Crystal	Space group	System	Theory	Remark	Specific surface energy [J/m²]	expt.
tetragonal Ba3LaO4 (100) surface	I4/mmm	8.0 Å thin film	SevenNet-l3i5 (machine-learned potential)	-	0.11	-
In4GaP4Sb	Imm2	(010) surface, 8.4 Å film	TM	doubtful: it includes the strain energy of another functional's geometry	0.60	-
monoclinic Mo2N3 (010) surface	Cm	12.8 Å thin film	GGA-PBEsol	-	2.56	-
rhombohedral RbK4CuSb2 (11-20) surface	R-3m	11.8 Å thin film	SCAN+rVV10	doubtful: it includes the strain energy of another functional's geometry	0.38	-
CrRh2	Cmcm	(010) surface, 13.7 Å film	DFT-LDA	-	3.42	-
tetragonal Au2Cu3 (101) surface	I4/mmm	9.0 Å thin film	rMS-RPBEl	doubtful: it includes the strain energy of another functional's geometry	1.35	Cu0.6Au0.4 (alloy): mean surface energy = 0.93 J/m² (1123 K)
Au2Ag3	Immm	(010) surface, 8.2 Å film	r²SCAN	-	1.04	-
orthorhombic TiVGe (001) surface	Pnma	8.0 Å thin film	PET-MAD-S 1.6 (machine-learned potential)	-	2.50	-
hexagonal Ca6NiAs2 (10-10) surface	P-62m	6.8 Å thin film	r²SCAN	-	0.54	-
Co3Cu5	R-3m	(11-20) surface, 3.7 Å film	MACE-MPA-0 (machine-learned potential)	-	1.88	-
cubic PdTl2Cl6 (110) surface	Fm-3m	13.7 Å thin film	r²SCAN	-	0.13	-
HfSnGe2O8	Imm2	(100) surface, 9.8 Å film	MACE-MPA-0 (machine-learned potential)	-	0.80	-
orthorhombic MgZn6Ga2 (010) surface	Immm	11.1 Å thin film	SevenNet-0 (machine-learned potential)	-	0.77	-
tetragonal YPd2Sn2 (100) surface	P4/nmm	8.8 Å thin film	SG4	-	1.05	-
tetragonal Na2TlPS4 (100) surface	I-42m	10.6 Å thin film	GGA-PBEsol	-	0.27	-
rhombohedral IrRh2Pt (11-20) surface	R-3m	8.1 Å thin film	vdW-DF-cx	doubtful: it includes the strain energy of another functional's geometry	3.19	-